With r2SCAN, we obtain for W at the Σ9 (114)[1-10] symmetric tilt grain boundary in fcc Rh (substituting on the most open Rh site, one solute atom per 1.23 nm²) (remark: this method missed its lab check) a segregation energy from a substitutional site in bulk Rh (negative if bound) of -0.03 eV.
Calculations on H interstitial defect in amorphous InGaZnO₄, cooling rate = 3 K/ps (mean across sites) with HSE06 (remark: a learned potential made the glass; not checked against measurements; some of its traps are shallow in r2SCAN, and may ionise in a larger cell) yield an energy as a hydroxyl beside two trapped electrons less that as a hydride (charge -1) of -0.29 eV.
With HSE06 + transition-state theory with a kT/h prefactor, we obtain for Si DB with N_2O backbonding near the Si₂N₂O/Si(001) interface (3.4 Å into the amorphous Si2N2O from interface 2, total charge 0, reaction: Si-H → bare Si + H on a nearby anion) (remark: one path at one site in one model; a route with other bond changes is lower; not checked against measurements) a log10 of the zero-point-corrected forward rate per second (at 125 °C) of -24.1, a log10 of the zero-point-corrected forward rate per second (at 400 °C) of -8.8, a log10 of the zero-point-corrected reverse rate per second (at 125 °C) of 9.0 and a log10 of the zero-point-corrected reverse rate per second (at 400 °C) of 10.8.
Calculations on the reactant complex of the gas-phase abstraction Ni(tmeda)Cl2 + H → Ni(CH3N(CH2)CH2CH2N(CH3)CH3)Cl2 + H2 (doublet; tmeda: tetramethylethylenediamine) with ωB97M-V//ωB97X-D3(BJ) (remark: not checked against measurements) yield an enthalpy at 298 K relative to the separated reactants of -101.7 kJ/mol.
Calculations on a C atom (in C7H11HfO2; bonded to H, 2 C and Hf; one of 4 alike) of the adsorbed product of the step O-Hf(MeCp)2(OMe)* + H2O → O-Hf(MeCp)(OH)(OMe)* + MeCpH (earlier: Hf(MeCp)2Me(OMe) binds at O-H and loses Me as CH4) on α-cristobalite SiO2(101) with 4.9 single silanols per nm² (coverage 0.61 per nm²) with r2SCAN on r2SCAN+rVV10 geometries (remark: the product may have lower forms) yield a Bader charge of C (ground state) of -0.12 e, a Bader charge of C (with the core hole, counting its charge) of -1.29 e, an adsorbate's gain of Bader electrons with the core hole (which overstates the charge transfer) of 0.09 and a range of the initial-state C 1s shifts over the like atoms (highest less lowest) of 0.16 eV.
Calculations on an aluminum–iron defect pair (Al_Si–Feᵢ) in Si (charge +1, spin 2, about Cs symmetry, nucleus: Si with 4 Si at 2.34 to 2.36 Å, 4.81 Å from the atom with the most spin, mean of 2 alike) with HSE06 (remark: the isotropic part lacks core polarization) yield an isotropic ²⁹Si hyperfine coupling a of -3.65 MHz and an axial ²⁹Si hyperfine coupling b (A∥ = a + 2b) of -1.32 MHz.
Calculations on the gas-phase dissociation CoHF2 → CoF2 + H with r2SCAN-D4//ωB97X-D3(BJ) (remark: not checked against measurements) yield a bond dissociation energy at 0 K of 1.74 eV.
With rev-vdW-DF2, we obtain for the dissociation of adsorbed CH₃N into adsorbed CH₂N and H on Mo(111) (remark: this method missed its lab check) an activation barrier from the adsorbed reactant of 0.45 eV.
With r2SCAN on r2SCAN+rVV10 geometries, we obtain for a free-standing (111) film of 5 cation layers cut from monoclinic (P21/c) Hf0.5Zr0.5O2 (Hf and Zr in alternate planes, with 2 × (O replaced by 2 F) on each face per 49 Å² cell) (remark: not checked against measurements) a surface energy (mean of both faces, relative to the crystal and free HF and H2O at 0 K) of -0.01 J/m2, an energy relative to the bulk monoclinic (P21/c) phase and free HF and H2O at 0 K of -4.4 meV per cation, an energy change from the bare film (per O replaced by 2 F, taking up HF and giving off H2O, negative if favorable) of -2.178 eV and a magnitude of the difference between its faces' vacuum levels of 0.06 eV.
Calculations on the metathesis reaction HfI₄ + AlCl₃ → HfClI₃ + AlCl₂I in the gas phase with collision-limit rate theory on CCSD(T)//ωB97X-D3(BJ) (remark: not checked against measurements; no saddle was found, and the real rate may be far lower) yield a log10 of an upper bound on the rate constant in cm³ molecule⁻¹ s⁻¹ (100 °C, high-pressure limit) of -9.7, a log10 of an upper bound on the rate constant in cm³ molecule⁻¹ s⁻¹ (200 °C, high-pressure limit) of -9.7, a log10 of an upper bound on the rate constant in cm³ molecule⁻¹ s⁻¹ (300 °C, high-pressure limit) of -9.6 and a log10 of an upper bound on the rate constant in cm³ molecule⁻¹ s⁻¹ (400 °C, high-pressure limit) of -9.6.
Calculations on the reaction Ta-N + HF → Ta-F + H-N of one molecule with one Ta-N bond in vitreous Ta₃N₅ (for one representative 2.07 Å Ta–N bond, attacked Ta coordinated by 5 N, leaving N by 3 Ta, at 103° and 121° to the breaking bond) with r2SCAN+rVV10 (remark: this method missed its lab check on reaction energies; a learned potential made the glass; other bonds change too; the search is unsure in glasses with a metal; the molecule splits at another bond first; the attacked bond doesn't fully break) yield a reaction energy (from the free gas and the empty glass, negative if favourable) of -0.71 eV.
Calculations on bond scission in SiI₃CH₃* giving CH₃* and SiI₃* on C49-TiSi₂(021) terminated by Si atoms (lattice constants a < c < b) with optB88-vdW//rev-vdW-DF2 (remark: not checked against measurements; the surface itself rearranges; an adsorbate has partly split) yield a reaction energy (each species adsorbed separately) of -1.00 eV.
With LC-ωPBE-D3(BJ)/SMD//B3LYP-D4, we obtain for silicon–chlorine bond cleavage by H₃PO₄ in aqueous media on a halogen-etched silicon surface modeled as a Si(SiH₃)₃–Cl cluster (3 additional explicit water molecules, 1 M etchant, associative mechanism) (remark: this method missed its lab check; rough, as its top isn't a saddle) a Gibbs energy barrier at 25 °C (largest rise from the reactants or any minimum reached first) of 73.4 kJ/mol and a log10 of the Eyring rate per bond in s⁻¹ (25 °C, 1 mol/L of etchant) of -0.1.
Calculations on the gas-phase protolysis Si(CH3)3(N(CH3)2) + HI → SiI(CH3)3 + HN(CH3)2 with CCSD(T)//ωB97X-D3(BJ) yield a reaction enthalpy at 298 K of -38.9 kJ/mol.
With r2SCAN + T-matrix and Boltzmann transport, we obtain for a germanium atom occupying a magnesium lattice site (Ge_Mg) in MgO (neutral, defect concentration 1 × 10²⁰ cm⁻³) (remark: this method missed its lab check) a lattice thermal conductivity at 300 K (with only the defect's mass change) of 45.3 W/(m K) and a lattice thermal conductivity at 300 K (with only the defect's force-constant change) of 45.5 W/(m K).
Calculations on one He atom in a-SiOCN (11 at.% H, Si₄₀O₄₀N₁₈C₁₀H₁₄ supercell) (at one cell's bottleneck, in a ring of 8 Si, 1 C, 2 N and 5 O atoms, centred 2.13 Å from the nearest atom of the undisturbed glass, closest contact He to H 2.19 Å, at the transition state) with r2SCAN+rVV10 (remark: the glass is a bond-switching model) yield a Bader charge of He of -0.01 e, a largest displacement of an atom of the glass of 0.07 Å and a strain energy of the glass of 0.00 eV.
Calculations on the reaction O-[C4H12NSi]* + WF6 → O-WF5* + [C4H12NSi]F at a full inhibitor layer of bis(dimethylamino)dimethylsilane (bound by SiMe2(NMe2)2 + H* → SiC4H12N* + C2H7N; 1.8 per nm²) on amorphous Al₂O₃ with 7.2 OH per 100 Å² of surface (1.11 nm² slab cell, gas phase at 10 Pa) with transition-state theory on r2SCAN+rVV10 (remark: not checked against measurements; an unconfirmed saddle; one patch of a glass that a learned potential made; the slab has a lower form; with estimated vibrations) yield a log10 of the net rate per site in s⁻¹, ignoring competing reactions (250 °C) of -9.1, a log10 of the net rate per site in s⁻¹, ignoring competing reactions (400 °C) of -7.1 and a log10 of the net rate per site in s⁻¹, ignoring competing reactions (550 °C) of -5.7.
With LAK on r2SCAN geometries, we obtain for an O atom (bonded to 4 Zn; 2.74 Å from the defect) at interstitial H (charge +1; as a hydroxyl; nearest metals Zn at 2.4 Å, Zn at 2.4 Å, Zn at 2.6 Å, Zn at 2.8 Å and Zn at 2.8 Å) in amorphous ternary oxide containing gallium and zinc in a mole ratio of 1 to 5 (remark: such values missed their lab check; a learned potential made the glass; includes a lasting rearrangement of the glass) a quadrupole coupling C_Q of ¹⁷O of 2.28 MHz.
With rev-vdW-DF2, we obtain for the reaction CH3N(CH)CCH2* → CH3N(CH)CCH* + H* on Al/Co-terminated CoAl(110) (remark: this method missed its lab check) an activation barrier from the adsorbed reactant of 0.31 eV.
With PBEsol + Landauer transport, we obtain for θ-CuAl₂ symmetric tilt grain boundary (101)[010] with substitutional Mo on Cu sites (4.34 at/nm² of solute) (remark: the same calculation in r2SCAN missed its lab check on pure metals' clean boundaries; a lower structure of the clean boundary exists; the solute changed the boundary's structure; may not be converged) a specific resistance added to the clean boundary's of 1.91 fΩ m², a specific resistance of 2.55 fΩ m², a mean electron reflection probability of 72.0 % and a Landauer conductance per area of 0.2829 ×10¹⁵ S/m².
Calculations on wurtzite Al₀.₇₅Sc₀.₂₅N with Zn on 18.8% of the cation sites and compensating vacancies on 6.25% of the N sites (relaxed lattice parameters and positions (zero stress), one Al₂₇Sc₁₂Zn₉N₄₅ SQS, no configurational averaging) with r2SCAN+rVV10 yield an effective coordination number of N of 3.8 and a mean bond length of N of 1.938 Å.
Calculations on an O atom (bonded to 2 Si at 1.60 Å with an angle of 162°; 3.2 Å from the defect's centre; 2.2 Å into the amorphous SiO2 from the interface) at a Si dangling bond (backed by three Si) with added F (charge 0; 0.1 Å into the Si from the interface) in a stack of SiO2 on Si(001) (model 3) with PBEsol ΔSCF on HSE06 geometries (remark: atoms' shifts narrowly missed their lab check; one small model of the interface) yield a core-level O 1s binding-energy shift (relative to the same atom without the defect) of -0.10 eV, an initial-state part of the O 1s shift (relative to the same atom without the defect) of -0.19 eV and a final-state (screening) part of the O 1s shift (relative to the same atom without the defect) of 0.09 eV.
Calculations on the reaction Hf(NMe2)4 → C8H23HfN4* + H* (by C-H scission; Hf(NMe2)4 = tetrakis(dimethylamido)hafnium) at a full inhibitor layer of (dimethylamino)dimethyl(octyl)silane (bound by SiMe2(nOct)(NMe2) → SiC12H28N* + ½ H2; 1.3 per nm²), less one molecule per cell, on bare Cu(111) (1.48 nm² cell) with r2SCAN+rVV10 (remark: not checked against measurements) yield a transition-state energy (relative to the separated reactants) of -0.61 eV, an activation barrier (from the adsorbed state) of 0.97 eV and a reaction energy (from the separated reactants to the adsorbed products) of -1.30 eV.
Calculations on the first intermediate in the aqueous cleavage of the Ge-O bond of Ge(OH)3-OGe(OH)3 (a cluster model of GeO2) by HF2⁻ with NH4⁺ (3 further explicit waters, etchant at 1 mol/L, its parts already together, associative path; at this point: adduct) with ωB97M-V/SMD//B3LYP-D4 yield a Ge-O Wiberg bond order (bond to the leaving group) of 0.48, an intrinsic atomic orbital charge on the central Ge of 1.77 e, an intrinsic atomic orbital charge on the leaving O of -0.89 e and a Ge-F Wiberg bond order (new bond) of 0.49.